{"compound": "ThRhAl", "space_group": "P6̄2m", "method": "r2SCAN", "intrinsic resistivity at 300 K [μΩ·cm]": 45.2}
{"compound": "Ni₄Be₃Si", "space_group": "Im3̄m", "method": "r2SCAN", "intrinsic resistivity at 300 K [μΩ·cm]": 13.2}